First-principles data

At the HSE06 on r²SCAN geometries level, an H atom (neighbours Ga at 1.67 Å (which has 4 O), In at 2.23 Å (5 O); nearest O at 2.58 and 2.61 Å) at an O vacancy holding one H (charge +1; as H on metal; the missing O was bonded to 1 In, 1 Ga and 1 Zn; nearest metals Ga at 2.0 Å, In at 2.3 Å, Zn at 2.5 Å, Ga at 2.8 Å and Ga at 3.2 Å) in amorphous InGaZnO4 (remark: such values missed their lab check, which had only other elements; a learned potential made the glass) shows a ²H C_Q of 0.058 MHz and an asymmetry parameter η of the electric field gradient tensor of 0.15.